{"formula": "TiNb2Zn6", "sg": "P6/mmm", "case": "(10-10) surface, 6.3 Å film", "xc": "r2SCAN meta-GGA", "surface energy γ [J/m^2]": 1.9}
{"formula": "tetragonal W2VSi6(110)", "sg": "I4/mmm, No. 139", "case": "4.5 Å thin film", "xc": "r2SCAN+SOC", "surface energy γ [J/m^2]": 2.3}
{"formula": "rhombohedral GaIn8Mg6(0001)", "sg": "R-3, No. 148", "case": "12.2 Å thin film", "xc": "HSE12", "remark": "doubtful: it includes the strain energy of another functional's geometry", "surface energy γ [J/m^2]": 0.4}
{"formula": "tetragonal NiIrSi(100)", "sg": "P4/nmm, No. 129", "case": "12.2 Å thin film", "xc": "r2SCAN+rVV10", "remark": "doubtful: it includes the strain energy of another functional's geometry", "surface energy γ [J/m^2]": 2.6}
{"formula": "cubic NiInGe(110)", "sg": "F-43m, No. 216", "case": "10.4 Å thin film", "xc": "HSE06 hybrid DFT", "remark": "doubtful: it includes the strain energy of another functional's geometry", "surface energy γ [J/m^2]": 1.0}
{"formula": "monoclinic Cu2AgCa2(010)", "sg": "C2/c, No. 15", "case": "5.6 Å thin film", "xc": "DFT (PBEsol)", "surface energy γ [J/m^2]": 0.9}
{"formula": "Zr2Ti3Ge4", "sg": "P21/c", "case": "(010) surface, 3.4 Å film", "xc": "r2SCAN meta-GGA", "surface energy γ [J/m^2]": 2.1}
{"formula": "monoclinic Au3SrSi2(100)", "sg": "C2/m, No. 12", "case": "7.3 Å thin film", "xc": "r2SCAN meta-GGA", "surface energy γ [J/m^2]": 0.8}
{"formula": "tetragonal Cr2ScYO8(100)", "sg": "I-4m2, No. 119", "case": "6.9 Å thin film", "xc": "HSE06 hybrid DFT", "remark": "doubtful: it includes the strain energy of another functional's geometry", "surface energy γ [J/m^2]": 0.4}
{"formula": "tetragonal La5As4Bi(110)", "sg": "I4/mmm, No. 139", "case": "9.3 Å thin film", "xc": "DFT (PBEsol)", "surface energy γ [J/m^2]": 0.6}
{"formula": "trigonal Y3C2(11-20)", "sg": "P-3m1, No. 164", "case": "7.2 Å thin film", "xc": "HSE06 hybrid DFT", "remark": "doubtful: it includes the strain energy of another functional's geometry", "surface energy γ [J/m^2]": 1.4}
{"formula": "rhombohedral Lu2O3(0001)", "sg": "R-3c, No. 167", "case": "9.8 Å thin film", "xc": "HSE06 hybrid DFT", "surface energy γ [J/m^2]": 1.6}
{"formula": "cubic InAgLaMg(110)", "sg": "F-43m, No. 216", "case": "10.3 Å thin film", "xc": "r2SCAN+SOC", "surface energy γ [J/m^2]": 0.9}
{"formula": "tetragonal AlRu2Nb(110)", "sg": "P4/mmm, No. 123", "case": "8.7 Å thin film", "xc": "DFT-LDA", "remark": "doubtful: it includes the strain energy of another functional's geometry", "surface energy γ [J/m^2]": 2.6}
{"formula": "tetragonal SnIn2Rh2(100)", "sg": "P4/mbm, No. 127", "case": "10.6 Å thin film", "xc": "r2SCAN+SOC", "remark": "doubtful: it includes the strain energy of another functional's geometry", "surface energy γ [J/m^2]": 1.2}
{"formula": "delta-Ni3Nb(001)", "case": "9.0 Å thin film", "xc": "HSE06 hybrid DFT", "remark": "doubtful: it includes the strain energy of another functional's geometry", "surface energy γ [J/m^2]": 2.6}